Computed values

| Crystal | Symmetry | System | Functional | Remark | Result |
|---|---|---|---|---|---|
| Mg<sub>3</sub>CdTe<sub>4</sub> | P-43m | P<sub>i</sub>, chemically ordered alloy | hybrid DFT (HSE06) | a lower state may be missing; the guest may have taken a host atom's site; spin-orbit coupling matters here, and is left out; a charge may not be stable; the host's gap may be too narrow; this method missed its lab check | charge-state transition level (+3/+1) referenced to the VBM 0.25 eV; charge-state transition level (+3/+1) under the CBM 2.50 eV |
| boron interstitial in the subsurface region of Ir(100) | - | 1.7 B/nm², most stable site at a depth of 2.15–4.3 Å | rev-vdW-DF2 | the real surface reconstructs, unlike this one | vertical position of B above the clean surface's outermost atoms -3.68 Å; minimum B–Ir interatomic distance 2.06 Å; Bader charge on B 0.36 e |
| Ga<sub>3</sub>AlP<sub>4</sub> | P-43m | Nb<sub>Al</sub>, chemically ordered alloy | hybrid DFT (HSE06) | - | zero-phonon transition energy for electron capture by the q = +1 defect 1.62 eV; relaxation energy for electron capture in charge state +1 0.14 eV; ⟨ħω⟩ (e⁻ capture, initial q = +1) 38 meV; HR factor S, lower limit (e⁻ capture, charge state +1) 3.6; classical barrier for nonradiative electron capture in the +1 charge state 4.01 eV; PL peak position for radiative electron capture by the +1 charge state 1.48 eV |
| indium zinc oxide (amorphous, 1 In per 3 Zn) | - | H atom (neighbours Zn at 1.70 Å (which has 3 O), Zn at 1.79 Å (4 O); nearest O at 2.50 and 2.61 Å) at an O vacancy with one H 2.4 Å away (charge -1; as H on metal; the missing O was bonded to 1 In and 3 Zn; the metals nearest to the vacant site are In at 1.7 Å, Zn at 1.8 Å, Zn at 2.0 Å, Zn at 2.3 Å and In at 3.3 Å) | HSE06 on r²SCAN geometries | such values missed their lab check, which had only other elements; a learned potential made the glass; it may ionize in a larger cell; metals trap two of the electrons, and in HSE06 such forms are almost never as stable as charge +1; the sign means little, as η is near 1 | ²H quadrupole coupling constant C_Q -0.032 MHz; EFG tensor asymmetry 0.96 |
| zinc-blende SiC | - | Ag<sub>Si</sub>, 3C stacking, S = 1 center with charge -1, roughly C_3v-symmetric | DD-PBE0 on HSE06 geometries | - | integrated spin density summed over all Ag sites 0.34 electrons; integrated spin density summed over all C sites 1.50 electrons; integrated spin density summed over all Si sites 0.16 electrons |
| single Ta atom adsorbed on the Ru(0001) surface at a biaxial tensile strain of 1.5% | - | - | r²SCAN+rVV10 | this method missed its lab check on metal adatoms | E<sub>ad</sub>, free-atom reference (negative for exothermic adsorption) -8.174 eV |
| reaction Co(EtCp)2(g) + AlH(CH3)2(g) → CoAl(s) + 2 cyclo[C(CHCH3)CHCHCHCH](g) + 1/2 H2(g) + 2 CH4(g) | - | - | r²SCAN+rVV10//rev-vdW-DF2 | this method missed its lab check, putting depositions too far uphill | ΔE<sub>el</sub> for the reaction -0.65 eV; Gibbs reaction energy at 200 °C, all gases at 1 bar each -2.17 eV; Gibbs reaction energy at 300 °C, all gases at 1 bar each -2.47 eV; Gibbs reaction energy at 400 °C, all gases at 1 bar each -2.76 eV |
| reaction Rh(C2H4)2(Cp)* → Rh(C2H4)(Cp)* + C2H4* on Rh(111) precovered with 12.7 H per nm² | - | simulation cell of 1.57 nm² in the surface plane | harmonic transition-state theory on rev-vdW-DF2 | this method missed its lab check on clean surfaces' barriers; any barrier to entering the layer is left out; only an estimate, as no saddle converged; may be too fast, as any rise to the separated fragments isn't counted | log10 γ (reaction probability per gas-phase collision with the surface, no blocking by the layer, 300 °C) -3.6 |
| CH<sub>3</sub>NH<sub>2</sub>* dissociating to CH<sub>3</sub>* + NH<sub>2</sub>* on Al/Cu-terminated η2 CuAl(001) in the b < c < a axis convention | - | - | r²SCAN+rVV10//rev-vdW-DF2 | the same calculation in rev-vdW-DF2 missed its lab check | activation energy (E<sub>a</sub>) relative to the adsorbed reactant state 2.05 eV; saddle-point energy with respect to the gaseous reactant 0.59 eV |
| indium gallium oxide (amorphous, 3 In per 1 Ga) | - | O atom (neighbours Ga at 1.86 Å (which has 4 O), In at 2.07 Å (6 O), In at 2.09 Å (6 O); 2.92 Å from the defect) at an O vacancy (charge +2; the missing O was bonded to 4 In; nearest metals In at 2.5 Å, In at 2.6 Å, In at 2.7 Å, In at 2.8 Å and Ga at 2.9 Å), broadened by 1 eV, energy scale aligned to the experimental peak of ZnO | r²SCAN with a full core hole | such values missed their lab check; a learned potential made the glass | leading-edge position of the O K-edge XAS at σ<sub>abs</sub> = 0.25 Mb 531.92 eV; centroid energy of the O K-edge absorption spectrum between 528 and 548 eV 538.76 eV; X-ray absorption peak energy E<sub>p</sub> (O K edge, 1st of 2 peaks) 533.9 eV; O K-edge XAS peak position (peak 2 of 2) 539.3 eV |
| monoclinic ZrO2 | P21/c | Cl on O's site next to La on Zr's site, charge -1, spin 1/2, on the O site with 3 Zr at a mean 2.09 Å, about C1 symmetry, nucleus: O with 4 Zr at 2.13 to 2.23 Å, 2.13 Å from the atom with the most spin | DD-PBE0 on HSE06 geometries | - | ¹⁷O isotropic hyperfine coupling constant 0.24 MHz; A<sub>dip</sub>(¹⁷O) (A∥ = A<sub>iso</sub> + 2A_dip) -3.10 MHz; C<sub>Q</sub>(¹⁷O) -1.05 MHz; N↑ − N↓ in the atom's Voronoi cell 0.041 electrons |
| hydroxylated α-cristobalite SiO<sub>2</sub>(101) (single silanols, 4.9 OH/nm²) | - | band of the bend of OH bonded to Si (mixed with the Si-O stretch of OH bonded to Si; motion of the slab's own bonds; one mode per cell) at the reacting site before the step O-H* + Ru(EtCp)(dmpd) → O-Ru(EtCp)* + Hdmpd (dmpd = 2,4-dimethylpentadienyl), lateral cell size 1.6 nm² | rev-vdW-DF2 | such values missed their lab check in r2SCAN+rVV10 | vibrational frequency in the harmonic approximation 976 cm-1 |
| F-43m InP host with titanium incorporated at 3.12% of the indium lattice positions (6.1×10²⁰ cm⁻³) | - | neutral dopant array, unrelaxed cell (undoped r2SCAN+rVV10 lattice), site symmetry -42m, SOC off | TASK on r²SCAN geometries | not checked against measurements; another form is close in energy, and other methods may prefer it; other states lie between the host-like edges | theoretical doped-supercell band gap (filled to empty bands, sampled k-points) 0.611 eV |
| oxidation by H<sub>2</sub>SO<sub>5</sub> in water of the Si-C bond of Si(OH)<sub>2</sub>F-CH<sub>2</sub>SiH<sub>3</sub>, a molecular model of SiC or SiCO | - | stepwise oxidation mechanism, with 3 additional explicit waters, etchant as a preformed complex at 1 M | ωB97M-V/SMD//B3LYP-D4 | this method missed its lab check | Gibbs free energy of the reactant complex relative to the separated reactants at 25 °C 19.7 kJ/mol; Gibbs energy of activation for TS1 measured from the separated reactants (Si-O formation and H transfer, 25 °C) 69.8 kJ/mol; ΔG(separated reactants → intermediate adduct) at 25 °C 65.8 kJ/mol; Gibbs free energy change from the separated reactants to the product complex at 25 °C -296.4 kJ/mol |
| W(110)-(2×1) with 0.5 ML of O in threefold hollow sites | - | Hf atom (in Cl3Hf; bonded to 3 Cl, and to 2 O of the surface) of reacted HfCl4 (split into Cl3Hf (on O and W) and Cl (on W)), surface concentration Γ = 0.88 nm⁻² | RPBE ΔSCF on r²SCAN+rVV10 geometries | its lab check passed, but had no case like this; its calibration, in a metal, may not carry over; other products may be lower; less sure for a transition metal in a compound | Hf 4f7/2 core-level binding energy (CLBE, Fermi-level reference, aligned to one measured peak) 16.37 eV |
| reaction MoCp2Cl2* → MoCpCl2* + (Cp)* on Mo(110) precovered with 6.8 Cl per nm² | - | simulation cell of 1.75 nm² in the surface plane | harmonic transition-state theory on RPBE//rev-vdW-DF2 | the path may rise further; any barrier to entering the layer is left out; only an estimate, as no saddle converged; may be too fast, as any rise to the separated fragments isn't counted | log10 γ (reaction probability per gas-phase collision with the surface, no blocking by the layer, 300 °C) -27.3 |